Calculated properties

According to HSE06 ΔSCF on r²SCAN+rVV10 geometries, a surface O atom (bonded to Si, and to Si of the adsorbate; level with the adsorbate-free surface's top heavy atom) beside the adsorbed product of the step O-SiH2(NHtBu)* + O3 → O-SiH(NHtBu)(OOOH)* (earlier: SiH2(NHtBu)2 binds at O-H and loses NHtBu as tBuNH2) on α-cristobalite SiO2(101) with 4.9 single silanols per nm² (coverage 0.61 per nm²) (remark: its lab check passed, but had no case like this; the product may have lower forms) has a core-level O 1s binding energy (from the vacuum level of the adsorbate-free surface, calibrated to one measured line) of 538.01 eV and a core-level O 1s binding-energy shift (relative to the substrate's own line) of 0.06 eV.

According to PBEsol ΔSCF on r²SCAN+rVV10 geometries, an O atom (in O3Ru; bonded to Ru) of reacted RuO4 (split into O3Ru (on Al) and O (on Al)) on pristine aluminum (111) substrate (coverage = 0.91/nm2) (remark: its lab check passed, but had no case like this; other products may be lower) has a core-level O 1s binding energy (from the Fermi level, calibrated to one measured line) of 529.66 eV.

According to HSE06 ΔSCF on r²SCAN+rVV10 geometries, an O atom (bonded to C and Hf, and to Zr of the surface; one of 2 alike) of intact adsorbed Hf(OMe)4 on monoclinic ZrO2(-111) hydroxylated to 4.5 bridged OH groups/nm² (coverage = 0.75/nm2) (remark: its lab check passed, but had no case like this; a bond of the surface opens) has a core-level O 1s binding energy (from the vacuum level of the adsorbate-free surface, calibrated to one measured line) of 536.21 eV and a core-level O 1s binding-energy shift (relative to the substrate's own line) of 1.58 eV.

At the PBEsol ΔSCF on r²SCAN+rVV10 geometries level, a surface O atom (bonded to Hf, and to Si of the adsorbate; 0.4 Å above the adsorbate-free surface's top heavy atom) beside reacted SiH(NMe2)3 (split into C4H13N2Si (on Hf and O) and C2H6N (on Hf)) on bare monoclinic HfO2(001) (coverage 0.95 per nm²) (remark: its lab check passed, but had no case like this; the surface is metastable, as it has a lower form; other products may be lower) shows a core-level O 1s binding energy (from the vacuum level of the adsorbate-free surface, calibrated to one measured line) of 536.34 eV and a core-level O 1s binding-energy shift (relative to the substrate's own line) of 0.16 eV.

At the PBEsol ΔSCF on r²SCAN+rVV10 geometries level, an O atom (bonded to H and C, and to Al of the surface; donating an H bond to O) of intact adsorbed EtOH on bare α-Al2O3(1-102) (coverage 0.82 per nm²) shows a core-level O 1s binding energy (from the vacuum level of the adsorbate-free surface, calibrated to one measured line) of 538.65 eV and a core-level O 1s binding-energy shift (relative to the substrate's own line) of 2.52 eV.

According to r²SCAN ΔSCF on r²SCAN+rVV10 geometries, an O atom (in C8H20N2OTa; bonded to H and Ta, and to Ga of the surface) of the adsorbed product of the step O-Ta(NtBu)(NEt2)2* + H2O → O-Ta(NtBu)(NEt2)(OH)* + HNEt2 (earlier: Ta(NtBu)(NEt2)3 binds at O-H and loses NEt2 as HNEt2) on amorphous InGaZnO4 surface at a coverage of 6.9 OH per nm² (coverage = 0.86/nm2) (remark: its lab check passed, but had no case like this; one small patch, and a learned potential made the glass; the surface is metastable, as it has a lower form; the product may have lower forms) has a core-level O 1s binding energy (from the vacuum level of the adsorbate-free surface, calibrated to one measured line) of 536.89 eV, a core-level O 1s binding-energy shift (relative to the substrate's own line) of 2.34 eV, an initial-state part of the O 1s shift (relative to the substrate's own line) of 0.94 eV and a final-state (screening) part of the O 1s shift (relative to the substrate's own line) of 1.40 eV.

At the PBEsol ΔSCF on r²SCAN+rVV10 geometries level, a surface O atom (bonded to H and La, and to Al of the adsorbate; 1.1 Å above the adsorbate-free surface's top heavy atom) beside the adsorbed product of the step O-H* + O-AlMe(OiPr)* → (O)2Al(OiPr)* + CH4 (earlier: AlMe2(OiPr) monomer binds at O-H and loses Me as CH4) on hydroxylated hexagonal La2O3(0001) surface at a coverage of 10.0 OH nm⁻² (coverage = 0.83/nm2) (remark: its lab check passed, but had no case like this; one of several forms of this termination; the surface is metastable, as it has a lower form; the product may have lower forms; a little less sure, as it converged slowly) shows a core-level O 1s binding energy (from the vacuum level of the adsorbate-free surface, calibrated to one measured line) of 535.61 eV.

At the r²SCAN ΔSCF on r²SCAN+rVV10 geometries level, an O atom (in C5H14NOSn; bonded to H and Sn, and to Zn of the surface; donating an H bond to O) of the adsorbed product of the step O-Sn(iPr)(NMe2)2* + H2O → O-Sn(iPr)(NMe2)(OH)* + HNMe2 (earlier: Sn(iPr)(NMe2)3 binds at O-H and loses NMe2 as HNMe2) on hydroxylated w-ZnO(0001) with a bridging OH coverage of 5.6 nm⁻² (coverage = 0.92/nm2) (remark: its lab check passed, but had no case like this; the slab has an unscreened polarization field; the slab's own field lowers the top's lines by roughly 0.2 eV against the substrate's; the product may have lower forms) shows a core-level O 1s binding energy (from the vacuum level of the adsorbate-free surface, calibrated to one measured line) of 534.49 eV, a core-level O 1s binding-energy shift (relative to the substrate's own line) of 1.21 eV and an initial-state part of the O 1s shift (relative to the substrate's own line) of 0.35 eV.

According to RPBE ΔSCF on r²SCAN+rVV10 geometries, an O atom (bonded to C and Ge, and to Cu of the surface; O-C 1.42 Å, O-Ge 2.03 Å, O-surface Cu 1.99 Å; one of 2 alike) of intact adsorbed Ge(OMe)4 on pristine copper (111) substrate (coverage = 1.14/nm2) (remark: its lab check passed, but had no case like this; at best metastable, as a reacted form is lower) has a core-level O 1s binding energy (from the Fermi level, calibrated to one measured line) of 530.38 eV.

According to HSE06 ΔSCF on r²SCAN+rVV10 geometries, an O atom (bonded to H and C, and to Cu of the surface; donating an H bond to O) of intact adsorbed MeOH on bare Cu2O(111) (coverage 0.81 per nm²) (remark: its lab check passed, but had no case like this; another termination may be more stable; the surface is metastable, as it has a lower form; includes a rearrangement of the slab) has a core-level O 1s binding energy (from the vacuum level of the adsorbate-free surface, calibrated to one measured line) of 538.95 eV and a core-level O 1s binding-energy shift (relative to the substrate's own line) of 3.28 eV.

According to r²SCAN ΔSCF on r²SCAN+rVV10 geometries, a surface O atom (bonded to 5 Mg, and to Ti of the adsorbate; 0.2 Å above the adsorbate-free surface's top heavy atom) beside intact adsorbed Ti(OiPr)4 on bare MgO (100) substrate (coverage = 0.57/nm2) (remark: its lab check passed, but had no case like this) has a core-level O 1s binding energy (from the vacuum level of the adsorbate-free surface, calibrated to one measured line) of 535.24 eV, a core-level O 1s binding-energy shift (relative to the substrate's own line) of 1.37 eV, an initial-state part of the O 1s shift (relative to the substrate's own line) of 2.01 eV and a final-state (screening) part of the O 1s shift (relative to the substrate's own line) of -0.64 eV.

At the PBEsol ΔSCF on r²SCAN+rVV10 geometries level, an O atom (bonded to N and Si of the surface; accepting an H bond from O) of adsorbed atomic O on OH/NH-terminated β-Si3N4(0001) with 6.0 OH nm⁻² and 6.0 NH nm⁻² (coverage = 0.67/nm2) (remark: its lab check passed, but had no case like this; the surface is metastable, as it has a lower form; a bond of the surface opens; less sure, as electrons probably drifted into a level that the hole pulls down) shows a core-level O 1s binding energy (from the vacuum level of the adsorbate-free surface, calibrated to one measured line) of 538.57 eV.

According to r²SCAN ΔSCF on r²SCAN+rVV10 geometries, an O atom (bonded to Mo) of intact adsorbed MoO2Cl2 on adsorbate-free (100) surface of Si0.5Ge0.5 with p(2×2)-ordered tilted dimers (coverage = 0.82/nm2) (remark: its lab check passed, but had no case like this; one random arrangement of the alloy; at best metastable, as a reacted form is lower; less sure, as electrons probably drifted into a level that the hole pulls down) has a core-level O 1s binding energy (from the vacuum level of the adsorbate-free surface, calibrated to one measured line) of 535.99 eV.

According to r²SCAN ΔSCF on r²SCAN+rVV10 geometries, a surface O atom (bonded to H and 2 Ga; level with the adsorbate-free surface's top heavy atom) beside reacted H2 (split into H (on Ga) and H (on O)) on bare β-Ga2O3 (010) surface (coverage = 0.73/nm2) (remark: its lab check passed, but had no case like this; the surface is metastable, as it has a lower form; other products may be lower) has a core-level O 1s binding energy (from the vacuum level of the adsorbate-free surface, calibrated to one measured line) of 538.33 eV, a core-level O 1s binding-energy shift (relative to the substrate's own line) of 1.99 eV, an initial-state part of the O 1s shift (relative to the substrate's own line) of 1.26 eV and a final-state (screening) part of the O 1s shift (relative to the substrate's own line) of 0.73 eV.

At the LAK ΔSCF on r²SCAN geometries level, an O atom (bonded to 2 W at 2.05 to 2.18 Å and 2 Hf at 2.14 to 2.21 Å; 3.9 Å from the defect's centre; 1.6 Å into the orthorhombic Hf0.5Zr0.5O2 from the electrode's outer plane that the polarization points towards) at F on O's site (2.1 Å into the orthorhombic Hf0.5Zr0.5O2 from the electrode's outer plane that the polarization points towards) in a stack of orthorhombic Hf0.5Zr0.5O2 sandwiched between W(001) electrodes (remark: atoms' shifts narrowly missed their lab check; one small model of the interface; the oxide's binding energies are probably too high) shows a core-level O 1s binding energy (from the Fermi level, calibrated to one measured line) of 531.02 eV.

At the PBEsol ΔSCF on r²SCAN+rVV10 geometries level, a surface O atom (bonded to 2 Ta, and to Hf of the adsorbate; 1.9 Å below the adsorbate-free surface's top heavy atom) beside the adsorbed product of the step O-H* + O-Hf(NMe2)3* → (O)2Hf(NMe2)2* + HNMe2 (earlier: Hf(NMe2)4 binds at O-H and loses NMe2 as HNMe2) on amorphous Ta2O5 surface at a coverage of 4.7 OH per nm² (coverage = 0.79/nm2) (remark: its lab check passed, but had no case like this; one small patch, and a learned potential made the glass; the surface is metastable, as it has a lower form; the product may have lower forms) shows a core-level O 1s binding energy (from the vacuum level of the adsorbate-free surface, calibrated to one measured line) of 535.30 eV and a core-level O 1s binding-energy shift (relative to the substrate's own line) of -0.04 eV.

According to RPBE ΔSCF on r²SCAN+rVV10 geometries, an O atom (bonded to C, and to 3 Ta of the surface) of intact adsorbed acetic acid on bare Ta(110) (coverage 0.81 per nm²) (remark: at best metastable, as a reacted form is lower) has a core-level O 1s binding energy (from the Fermi level, calibrated to one measured line) of 532.15 eV.

At the PBEsol ΔSCF on r²SCAN+rVV10 geometries level, an O atom (in CH4GaO; bonded to H and Ga; accepting an H bond from O, donating an H bond to O) of the adsorbed product of the step O-GaMe2* + H2O → O-GaMe(OH)* + CH4 (earlier: GaMe3 binds at O-H and loses Me as CH4) on hydroxylated rutile SnO2(110), with 4.7 terminal OH and 4.7 bridging OH per nm² (coverage 0.78 per nm²) (remark: its lab check passed, but had no case like this; the product may have lower forms) shows a core-level O 1s binding energy (from the vacuum level of the adsorbate-free surface, calibrated to one measured line) of 536.61 eV and a core-level O 1s binding-energy shift (relative to the substrate's own line) of 0.66 eV.